Computed values

| Crystal | Method | Remark | Result |
|---|---|---|---|
| cubic ErNiSb(110) grown on cubic SrTiO₃(110) | r²SCAN+rVV10 with HSE06 band edges | 4f levels left out | barrier height for holes going from ErNiSb to SrTiO₃ 3.16 eV; barrier height for electrons going from SrTiO₃ to ErNiSb 0.22 eV |
| hexagonal CdS(101̄0) grown on monoclinic TaON(111̄) | r²SCAN+rVV10 with HSE06 band edges | - | barrier height for holes going from CdS to TaON 0.82 eV; barrier height for electrons going from TaON to CdS -0.07 eV |
| monoclinic InGa₃N₄(010) [wurtzite (11-20)] grown on cubic Mg₂Si(111) | r²SCAN+rVV10 with HSE06 band edges | - | barrier height for holes going from InGa₃N₄ to Mg₂Si -1.64 eV; barrier height for electrons going from Mg₂Si to InGa₃N₄ 0.01 eV |
| monoclinic SrAl₄O₇(001) grown on cubic Mg₂Si(110) | r²SCAN+rVV10 with HSE06 band edges | - | barrier height for holes going from SrAl₄O₇ to Mg₂Si -4.07 eV; barrier height for electrons going from Mg₂Si to SrAl₄O₇ 0.99 eV |
| cubic VFeSb(110) grown on tetragonal Sr₂TiO₄(001) | r²SCAN+rVV10 with HSE06 band edges | - | barrier height for holes going from VFeSb to Sr₂TiO₄ 3.33 eV; barrier height for electrons going from Sr₂TiO₄ to VFeSb 1.24 eV |
| monoclinic LaNbO₄(010) grown on tetragonal Ga₂AsP(100) [zincblende (110)] | r²SCAN+rVV10 with HSE06 band edges | - | barrier height for holes going from LaNbO₄ to Ga₂AsP -3.57 eV; barrier height for electrons going from Ga₂AsP to LaNbO₄ -0.07 eV |
| rhombohedral RbTbSe₂(101̄4) grown on rhombohedral KHoS₂(101̄1) | r²SCAN+rVV10 with HSE06 band edges | 4f levels left out | barrier height for holes going from RbTbSe₂ to KHoS₂ 0.59 eV; barrier height for electrons going from KHoS₂ to RbTbSe₂ -0.05 eV |
| tetragonal ZnSnSb₂(100) grown on rhombohedral CuAlO₂(011̄2) | r²SCAN+rVV10 with HSE06 band edges | - | barrier height for holes going from ZnSnSb₂ to CuAlO₂ 1.37 eV; barrier height for electrons going from CuAlO₂ to ZnSnSb₂ -1.76 eV |
| Cmcm La3TaO7(001) on F-43m GaP(110) | r²SCAN+rVV10 with HSE06 band edges | - | barrier height for holes going from La₃TaO₇ to GaP -2.82 eV; barrier height for electrons going from GaP to La₃TaO₇ -0.11 eV |
| tetragonal MgSiAs₂(110) grown on tetragonal CdSiAs₂(110), fit 2 | r²SCAN+rVV10 | this method missed its lab check | barrier height for holes going from MgSiAs₂ to CdSiAs₂ -0.32 eV; barrier height for electrons going from CdSiAs₂ to MgSiAs₂ 0.01 eV |
| orthorhombic SiSe₂(110) grown on orthorhombic Na₂PtO₂(011) | r²SCAN+rVV10 with HSE06 band edges | - | barrier height for holes going from SiSe₂ to Na₂PtO₂ -1.63 eV; barrier height for electrons going from Na₂PtO₂ to SiSe₂ -2.16 eV |
| trigonal BaMg₂Sb₂(101̄1) grown on monoclinic As₂Te₃(001) | r²SCAN+rVV10 with HSE06 band edges | - | barrier height for holes going from BaMg₂Sb₂ to As₂Te₃ 0.41 eV; barrier height for electrons going from As₂Te₃ to BaMg₂Sb₂ 0.91 eV |
| P-421m BaTe3(001) on F-43m ZnS(100) | r²SCAN+rVV10 with HSE06 band edges | - | barrier height for holes going from BaTe₃ to ZnS 0.74 eV; barrier height for electrons going from ZnS to BaTe₃ -1.28 eV |
| tetragonal Cu₂CdSnTe₄(001) grown on cubic MgO(100) | r²SCAN+rVV10 with HSE06 band edges | - | barrier height for holes going from Cu₂CdSnTe₄ to MgO 2.04 eV; barrier height for electrons going from MgO to Cu₂CdSnTe₄ -4.14 eV |
| Pna21 CdP2(100) on P-43m Cu3VS4(100) | r²SCAN+rVV10 with HSE06 band edges | - | barrier height for holes going from CdP₂ to Cu₃VS₄ 0.35 eV; barrier height for electrons going from Cu₃VS₄ to CdP₂ 0.46 eV |
| Fd-3m La2Hf2O7(110) on I-42d CuGaSe2(110) | r²SCAN+rVV10 with HSE06 band edges | - | barrier height for holes going from La₂Hf₂O₇ to CuGaSe₂ -2.62 eV; barrier height for electrons going from CuGaSe₂ to La₂Hf₂O₇ 1.92 eV |
| monoclinic Al₂O₃(100) grown on cubic HgF₂(110) | r²SCAN+rVV10 with HSE06 band edges | - | barrier height for holes going from Al₂O₃ to HgF₂ 0.76 eV; barrier height for electrons going from HgF₂ to Al₂O₃ 4.92 eV |
| P-4m2 InGaAs2(112) [zincblende (110)] on F-43m InSb(110) | r²SCAN+rVV10 with HSE06 band edges | - | barrier height for holes going from InGaAs₂ to InSb -0.10 eV; barrier height for electrons going from InSb to InGaAs₂ 0.37 eV |
| cubic SrN₂O₆(111) grown on cubic HfO₂(111) | r²SCAN+rVV10 with HSE06 band edges | - | barrier height for holes going from SrN₂O₆ to HfO₂ -2.20 eV; barrier height for electrons going from HfO₂ to SrN₂O₆ -1.85 eV |
| Pnma InSbS3(001) on F-43m TbNiSb(110) | r²SCAN+rVV10 with HSE06 band edges | 4f levels left out | barrier height for holes going from InSbS₃ to TbNiSb -1.80 eV; barrier height for electrons going from TbNiSb to InSbS₃ -0.10 eV |
| orthorhombic CdP₂(100) grown on rhombohedral KBiS₂(101̄4) | r²SCAN+rVV10 with HSE06 band edges | - | barrier height for holes going from CdP₂ to KBiS₂ 1.07 eV |
| cubic CdS(110) grown on cubic BeTe(110) | r²SCAN+rVV10 with dielectric-dependent hybrid r²SCAN band edges | - | barrier height for holes going from CdS to BeTe -1.53 eV |
| cubic CaSe(100) grown on cubic Cu₂O(110) | r²SCAN+rVV10 with HSE06 band edges | - | barrier height for holes going from CaSe to Cu₂O -0.26 eV; barrier height for electrons going from Cu₂O to CaSe 0.64 eV |
| Pnma LaLuO3(100) on F-43m CdS(110) | r²SCAN+rVV10 with HSE06 band edges | - | barrier height for holes going from LaLuO₃ to CdS -0.86 eV; barrier height for electrons going from CdS to LaLuO₃ 3.59 eV |
| rhombohedral Cr₂O₃(011̄2) grown on cubic MnS(100) | r²SCAN+rVV10 with HSE06 band edges | - | barrier height for holes going from Cr₂O₃ to MnS -1.36 eV; barrier height for electrons going from MnS to Cr₂O₃ 0.37 eV |
| monoclinic La₂SiO₅(101̄) grown on rhombohedral CaPdF₆(011̄2) | r²SCAN+rVV10 with HSE06 band edges | - | barrier height for holes going from La₂SiO₅ to CaPdF₆ 2.71 eV; barrier height for electrons going from CaPdF₆ to La₂SiO₅ 4.51 eV |
| tetragonal Ba₂ZrO₄(001) grown on cubic CdTe(100) | r²SCAN+rVV10 with HSE06 band edges | - | barrier height for holes going from Ba₂ZrO₄ to CdTe -1.72 eV; barrier height for electrons going from CdTe to Ba₂ZrO₄ 1.60 eV |
| tetragonal Ba₂OTe(001) grown on tetragonal AlInP₂(001) [zincblende (100)] | r²SCAN+rVV10 with HSE06 band edges | - | barrier height for holes going from Ba₂OTe to AlInP₂ -0.47 eV; barrier height for electrons going from AlInP₂ to Ba₂OTe -0.24 eV |
| cubic AlAs(110) grown on cubic FeSi(110) | r²SCAN+rVV10 with HSE06 band edges | - | barrier height for holes going from AlAs to FeSi -0.54 eV; barrier height for electrons going from FeSi to AlAs -0.01 eV |
| Pmn21 Cu2ZnSiS4(110) on P-3m1 Er2O2Se(01-11) | r²SCAN+rVV10 with HSE06 band edges | 4f levels left out | barrier height for holes going from Cu₂ZnSiS₄ to Er₂O₂Se 0.37 eV; barrier height for electrons going from Er₂O₂Se to Cu₂ZnSiS₄ 0.10 eV |
| rhombohedral MgAl₂Se₄(0001) grown on cubic Si(111) | r²SCAN+rVV10 with HSE06 band edges | - | barrier height for holes going from MgAl₂Se₄ to Si -0.37 eV; barrier height for electrons going from Si to MgAl₂Se₄ 0.47 eV |
| tetragonal TbPO₄(100) grown on tetragonal La₂O₂Te(101) | r²SCAN+rVV10 with HSE06 band edges | 4f levels left out | barrier height for holes going from TbPO₄ to La₂O₂Te -4.28 eV; barrier height for electrons going from La₂O₂Te to TbPO₄ 1.01 eV |